According to DFT (r2SCAN), HoGeSi in Cmcm, #63 has a shear modulus of 54 GPa and a Young's modulus of elasticity of 133 GPa. At the r²SCAN+rVV10 level, In4Sb3Se in I4/mmm, #139 shows a shear modulus of 30 GPa and a Young's modulus of elasticity of 77 GPa. According to DFT (r2SCAN), rock-salt RbBr in Fm-3m has a shear modulus of 7 GPa and a Young's modulus of elasticity of 18 GPa. As measured, it has a shear modulus of 6.5 GPa (polycrystal, 298 K) and a Young's modulus of 17 GPa (polycrystal, 298 K). At the DFT (r2SCAN) level, GaGeBr in Cmcm shows a shear modulus of 14 GPa and a Young's modulus of elasticity of 33 GPa. At the DFT (r2SCAN) level, Cd2AsI in I-42d, #122 shows a shear modulus of 10 GPa and a Young's modulus of elasticity of 28 GPa. At the DFT (r2SCAN) level, PbGe2O6 in P-31m shows a shear modulus of 98 GPa and a Young's modulus of elasticity of 251 GPa. At the DFT (r2SCAN) level, AgCd2AlTe4 in I-42m, #121 shows a shear modulus of 15 GPa and a Young's modulus of elasticity of 41 GPa. According to DFT (r2SCAN), Fe5B6 in Cmmm, #65 has a shear modulus of 163 GPa and a Young's modulus of elasticity of 399 GPa. At the DFT (r2SCAN) level, SrAl(BO3)F2 in P-62c, #190 shows a shear modulus of 44 GPa and a Young's modulus of elasticity of 113 GPa. At the r²SCAN+U level, Cu2NiSiO5 in C2/c, #15 shows a shear modulus of 39 GPa and a Young's modulus of elasticity of 104 GPa. At the r²SCAN+rVV10 level, BaGa2I6 in R3 shows a shear modulus of 4 GPa and a Young's modulus of elasticity of 11 GPa. At the DFT (r2SCAN) level, Nb3GaSi in Cmmm shows a shear modulus of 116 GPa and a Young's modulus of elasticity of 289 GPa. According to DFT (r2SCAN), Y3Mg5 in Cmmm, #65 has a shear modulus of 27 GPa and a Young's modulus of elasticity of 67 GPa. At the DFT (r2SCAN) level, fcc Ir in Fm-3m shows a shear modulus of 240 GPa and a Young's modulus of elasticity of 594 GPa. In the lab, it shows a shear modulus of 210 GPa (fcc, 298 K, annealed) and a Young's modulus of 527 GPa (fcc, 293 K, dynamic). At the DFT (r2SCAN) level, Fe3Ir in P4/mmm, #123 shows a shear modulus of 104 GPa and a Young's modulus of elasticity of 269 GPa. At the r²SCAN+D4 level, GeSiSe3 in C2/m, #12 shows a shear modulus of 16 GPa and a Young's modulus of elasticity of 38 GPa. At the r²SCAN+rVV10 level, Ba2TeO5 in Pnma, #62 shows a shear modulus of 53 GPa and a Young's modulus of elasticity of 135 GPa. At the DFT (r2SCAN) level, Sc2AsSe in R-3m, #166 shows a shear modulus of 59 GPa and a Young's modulus of elasticity of 144 GPa. At the DFT (r2SCAN) level, NaHf3N4 in Pm-3m, #221 shows a shear modulus of 188 GPa and a Young's modulus of elasticity of 450 GPa. According to r²SCAN+rVV10, SmAg3Te3 in R-3 has a shear modulus of 15 GPa and a Young's modulus of elasticity of 40 GPa. According to r²SCAN+rVV10, Nd2O2S (neodymium oxysulphide) in P-3m1, #164 has a shear modulus of 62 GPa and a Young's modulus of elasticity of 157 GPa. At the r²SCAN+rVV10 level, Ag2HgSiTe4 in I-42m, #121 shows a shear modulus of 14 GPa and a Young's modulus of elasticity of 38 GPa. According to r²SCAN+rVV10, Sc4GeTe4 in P41, #76 has a shear modulus of 36 GPa and a Young's modulus of elasticity of 89 GPa. According to DFT (r2SCAN), AgHf4N3 in R-3m, #166 has a shear modulus of 110 GPa and a Young's modulus of elasticity of 279 GPa. According to DFT (r2SCAN), Sr2LuPt7P3 in I-4m2, #119 has a shear modulus of 58 GPa and a Young's modulus of elasticity of 155 GPa. According to r²SCAN+rVV10, Mg4Ni in I4/m has a shear modulus of 33 GPa and a Young's modulus of elasticity of 81 GPa. At the r²SCAN+rVV10 level, PrSmS3 in Pnma, #62 shows a shear modulus of 42 GPa and a Young's modulus of elasticity of 108 GPa. According to r²SCAN+rVV10, CdAlBiTe in Pmn21 has a shear modulus of 19 GPa and a Young's modulus of elasticity of 50 GPa. According to DFT (r2SCAN), Ba2MnO4 in I4/mmm, #139 has a shear modulus of 56 GPa and a Young's modulus of elasticity of 144 GPa. According to DFT (r2SCAN), La5IrS4 in I4/mmm, #139 has a shear modulus of 39 GPa and a Young's modulus of elasticity of 102 GPa. At the DFT (r2SCAN) level, Y3Cu3Sb4 in I-43d, #220 shows a shear modulus of 54 GPa and a Young's modulus of elasticity of 134 GPa. At the DFT (r2SCAN) level, HfCu4Cd in F-43m, #216 shows a shear modulus of 75 GPa and a Young's modulus of elasticity of 191 GPa.